RPBE on rescaled r²SCAN geometries predicts that a free-standing (100) slab, 1.68 nm thick, of PtSi (#62) (24 atomic layers, both faces Si-terminated and cut 0.96 Å above the next Pt layer, 300 K, current along [001]) (remark: not checked against measurements) has a width-normalized ballistic conductance of 7.93 G₀/nm, a Sharvin conductance per unit cross section G_Sh/A of 0.361 ×10¹⁵ S/m², a ballistic conductance per unit area relative to bulk of 0.940 and a conductivity normalised by its bulk value at the same constant τ of 0.680.